[HSE06] CuTe3TiTl (010) surface (P2_1/m), 7.8 Å thick film (remark: doubtful: it includes the strain energy of another functional's geometry): surface energy γ = 0.3 J m-2
[LDA] ordered Ga0.75Al0.25As0.5Sb0.5 (010) surface (Cm), 10.5 Å thick film (remark: doubtful: it includes the strain energy of another functional's geometry): surface energy γ = 0.7 J m-2